DFT results

Formula; Space group; System; Method; HSE06 formation energy of H_i⁺ at the VBM (H₂ gas reference) [eV]
SrNb₈O₁₄; Pbam, no. 55; point defect Hᵢ; the study of a defect in HSE06 (with r²SCAN's lattice and size correction); -0.83
Ag₂GeO₃ (silver metagermanate); P2₁2₁2₁, no. 19; point defect Hᵢ; the study of a defect in HSE06 (with r²SCAN's lattice and size correction); -0.81
PtSiSb; Pbca, no. 61; point defect Hᵢ; the study of a defect in HSE06 (with r²SCAN+rVV10's lattice and size correction); 1.49
Cu₂HgSnSe₃S; Cm, no. 8; point defect Hᵢ; the study of a defect in HSE06 (with r²SCAN's lattice and size correction); 0.81